Task: estimate the PET-MAD-S 1.6 (machine-learned potential) result for Cu1 Fr5 O2 Te1 [P4/mmm, no. 123] (-3% biaxial (110) strain at constant perpendicular cell length) (remark: without LO-TO splitting).
Answer: top optical phonon 670 cm-1

Q: What does B1WC give for CsNaSe [P4/nmm]?
A: The calculated band gap is 3.02 eV.